First-principles data

We ran r²SCAN on an O atom (bonded to 2 Ga and 1 Zn; 2.52 Å from the defect) at interstitial H (charge -1; as a hydroxyl; nearest metals Ga at 2.3 Å, Zn at 2.3 Å, In at 2.6 Å, Ga at 2.8 Å and Ga at 3.0 Å) in amorphous In-Ga-Zn oxide (In:Ga:Zn = 1:2:1) (remark: not checked against measurements; a learned potential made the glass; it may ionize in a larger cell; metals trap two of the electrons, and in HSE06 such forms are almost never as stable as charge +1; without the cell's charged background, about 0.2 eV higher per unit of positive charge; with the core hole its sign may differ) and found that its initial-state O 1s binding-energy shift (relative to its element's mean in the defect-free film) is -0.06 eV and its initial-state O 1s binding-energy shift (relative to the same atom without the defect) is 0.08 eV.
We ran optB88-vdW//r2SCAN+rVV10 on the reaction Hf(NMe2)4 → Hf(NMe2)3* + NMe2* (Hf(NMe2)4 = tetrakis(dimethylamido)hafnium) at a full inhibitor layer of CF3COOH (bound by CF3COOH → C2O2F3* + ½ H2; 6.1 per nm²) on clean (111) facet of Cu (slab cell with a surface area of 1.48 nm²) (remark: not checked against measurements; a lower path may exist; from a constrained structure, not a true saddle; the inhibitors move aside, over an unknown barrier) and found that its transition-state energy (relative to the separated reactants) is 3.54 eV.
We ran r2SCAN+rVV10 on the reaction Mo(CO)6 → Mo(CO)5* + CO* at a full inhibitor layer of iodoethane (bound by EtI → C2H4* + I* + ½ H2; 2.7 per nm²) on clean (110) facet of W (slab cell with a surface area of 1.48 nm²) (remark: not checked against measurements; from a constrained structure, not a true saddle; the inhibitors move aside, over an unknown barrier; the top may be a constrained point on the way into the layer) and found that its transition-state energy (relative to the separated reactants) is 0.04 eV and its shift of the transition-state energy by the inhibitor (inhibited less uninhibited surface, each at its best site) is 5.64 eV.
We ran ωB97M-V/SMD//B3LYP-D4 with 12 explicit outer waters on aqueous SO3²⁻ (singlet; ligand, in any protonation state: sulfite) and found that its mean total intrinsic atomic orbital charge on the outer waters is -0.71 e.
When h-BN-like AlN with 25% Yb substitution on the cation sublattice, layers constrained to be planar (0 GPa, Al36Yb12N48 quasirandom supercell, single configuration) is calculated with r2SCAN+rVV10, the volume per cation site is 22.55 Å³ and the c/a ratio is 1.281.
When gaseous Cu(OAc) (name: (acetato)copper) is calculated with ωB97X-D3(BJ), the Cu-O distance (center to ligand) is 2.071 Å and the O-Cu-O angle is 64 degrees.
When a Si atom (in a molecule with no bond to the surface; bonded to N and 3 C) of intact adsorbed SiMe3(NEt2) on amorphous SiO2 with 4.1 OH groups/nm² (coverage 0.69 × 10¹⁴ cm⁻²) is calculated with r2SCAN on r2SCAN+rVV10 geometries (remark: one small patch, and a learned potential made the glass; the surface is metastable, as it has a lower form; at best metastable, as a reacted form is lower), the Bader charge of Si (ground state) is 2.84 e, the Bader charge of Si (with the core hole, counting its charge) is 2.09 e and the adsorbate's gain of Bader electrons with the core hole (which overstates the charge transfer) is 0.06.
We ran transition-state theory on ωB97M-V//r2SCAN+rVV10 on the reaction N-H* + Zr(NMe2)4 → N-Zr(NMe2)3* + HNMe2 (first ligand exchange) on β-Si3N4(0001) with 6.0 NH2 and 6.0 NH per nm² (1.50 nm² cell) (remark: r2SCAN+rVV10 missed its lab check on barriers) and found that its log10 of the rate constant of crossing the barrier in s⁻¹ (from the adsorbed state, 100 °C) is 3.1, its log10 of the rate constant of crossing the barrier in s⁻¹ (from the adsorbed state, 200 °C) is 5.1, its log10 of the rate constant of crossing the barrier in s⁻¹ (from the adsorbed state, 300 °C) is 6.4 and its log10 of the rate constant of crossing the barrier in s⁻¹ (from the adsorbed state, 400 °C) is 7.4.
We ran harmonic transition-state theory on optB88-vdW//rev-vdW-DF2 on the decomposition of SiBr2N(CH3)2* into N(CH3)2* + SiBr2* on the Si-terminated (021) facet of TiSi2 in the C49 structure (cell axes a < c < b) (remark: the same calculation in rev-vdW-DF2 missed its lab check on barriers) and found that its log10 of the forward rate constant in s⁻¹ (200 °C) is 9.5, its log10 of the forward rate constant in s⁻¹ (300 °C) is 10.2, its log10 of the forward rate constant in s⁻¹ (400 °C) is 10.6 and its log10 of the backward rate constant in s⁻¹ (300 °C, per site at unit coverages) is 7.2.
We ran HISS on V_O + H near the interface of a-Al2O3 on a-InGaZn4O7 (depth in a-Al2O3 = 0.7 Å, relative to interface 1) (remark: one site in one model; a metastable level in HSE06; the passivant doesn't stay bonded at the defect; includes a wider rearrangement of the stack; its depth differs with its charge; the same calculation in HSE06 missed its lab check) and found that its transition level above valence band of amorphous InGaZn4O7 (+2/+1) is 1.58 eV.
We ran rev-vdW-DF2 on the reaction Sc(N(CH3)2)3(g) + 3/2 [AlI3]2(g) + 3 H2(g) → Al3Sc(s) + 3 HCN(g) + 3 CH4(g) + 9 HI(g) (remark: this method missed its lab check, putting depositions too far uphill) and found that its electronic reaction energy is 12.60 eV, its reaction free energy with each gas at 1 bar (200 °C) is 5.16 eV, its reaction free energy with each gas at 1 bar (300 °C) is 3.83 eV and its reaction free energy with each gas at 1 bar (400 °C) is 2.50 eV.
When P substituting for one Ti atom at a depth of 1.3 Å in Al-terminated Al3Ti(110) (P moves off-site on relaxation) is calculated with rev-vdW-DF2 (remark: this method missed its lab check on pure metals), the substitution energy (P taken from gaseous PH3 minus 3/2 H2, Ti returned to solid Ti) is 1.48 eV and the segregation energy (from the like site 4.0 Å deep, negative if this site is favored) is 0.20 eV.